Calculations on dipalladium silicide (P4/nmm) with PET-OMat-S (machine-learned potential) yield a B0 of 162 GPa.

Calculations on TiVCN (R3m) (under an applied pressure of 7.5 GPa) with DFT (r2SCAN) yield a unit-cell edge length a of 2.940 Å, a lattice parameter c of 14.49 Å, a crystal density of 5.735 g/cm³ and a mean NN distance of 2.067 Å.

Calculations on Y2Ag (P4/mmm) with PET-MAD-S 1.6 (machine-learned potential) (remark: without LO-TO splitting) yield an ω_max(Γ) of 141 cm^-1.

With hybrid DFT (HSE06), we obtain for Ba2MnH7 (Cm) (remark: without LO-TO splitting) an ω_max(Γ) of 1913 cm^-1.